Crystal  Space group  Case  measured  Method  Remark  Formation enthalpy [eV per atom]
TiMo2S3Se3  Cm  -  -  r²SCAN+D3(BJ)  -  -0.99
copper silver fluoride (CuAgF2)  Pmma  -  -  PBEsol  -  -0.80
In2Ga2BSb5  R3m  -  -  PBEsol  -  0.15
Bi2ScSbTe6  Pm  -  -  rVV10  -  -0.43
CdIn2SiO6  R3  R3 configuration, 38% heteroatomic pairs  -  r2SCAN  -  -1.95
copper ruthenium bromide (CuRuBr6)  C2/m  -  -  rev-vdW-DF2  doubtful  -0.49
InB2NAsP  Pm  -  -  r2SCAN  -  -0.24
sodium radium rhenium oxide (NaRa2ReO6)  Fm-3m  -  -  HSE06  -  -2.22
β-Cr2N  P-31m  -  formation enthalpy -30.5 kcal/mol (298 K)  LDA  doubtful: it includes the strain energy of another functional's geometry  -0.69
Ca4SnSiO8  Cmmm  -  -  SevenNet-0 (machine-learned potential)  -  -2.65
lead cadmium tin telluride (Pb2CdSnTe4)  Cmme  -  -  PBEsol  doubtful: it relaxed to a cell whose proportions differ from the given one's by over 8%  -0.32
intermetallic BaMg2LaCo  P4/mmm  -  -  AM05  -  0.00
cadmium mercury zinc sulfide (CdHgZn2S4)  Ama2  -  -  PBEsol  -  -0.58
Pb4CdS5  I4  -  -  HSE06  -  -0.55
NaSrPbNbO6  F-43m  -  -  r2SCAN  -  -2.32
lanthanum iron nickel oxide (La2FeNiO6)  R-3  -  -  PBEsol  -  -2.42
intermetallic ZrNbRu2Co2  Imm2  -  -  r²SCAN+rVV10  -  -0.14
CaNiCl4  I4/mcm  -  -  MACE-MPA-0 (machine-learned potential)  -  -1.48
C13H10N4Te5  C2  -  -  HSE06+D3(BJ)  doubtful: it includes the strain energy of another functional's geometry  0.19
palladium gold carbide (Pd5AuC2)  C2  -  -  BLYP  doubtful: it includes the strain energy of another functional's geometry  0.32
MgGaInSe2STe  P1  -  -  r2SCAN  -  -0.86
Ga8Se5S3  P3m1  -  -  LDA  doubtful: it includes the strain energy of another functional's geometry  -0.60
CaP4  P21/c  -  -  r2SCAN  -  -0.60
titanium niobium cobalt silicide (TiNb3Co2Si4)  C2  -  -  HSE06  -  -0.66
Zr4TiC2Se  P-6m2  -  -  HSE06  -  -0.91
palladium selenide (Pd6Se)  R-3m  -  -  PBEsol  -  -0.05
Mo3VSe4Te4  Pm  -  -  PBEsol  doubtful: it includes the strain energy of another functional's geometry  -0.44
lead sulfide (Pb6S5)  C2/m  -  -  PET-OMat-S (machine-learned potential)  -  -0.41
intermetallic TaWNi12Ga2  I4/mmm  -  -  r2SCAN  -  -0.26
AgPSe2  R-3m  -  -  WC  doubtful: it includes the strain energy of another functional's geometry  0.01
cobalt platinum silicide (Co3Pt2Si5)  C2/m  -  -  r2SCAN  -  -0.25
Cd2SnCuS4  Imm2  -  -  r²SCAN+rVV10  -  -0.30